Simulation summary

Sc12Cr5C15 (space group P-62m); r²SCAN; average Sc Bader charge 1.71 e; average Cr Bader charge 0.58 e; average C Bader charge -1.56 e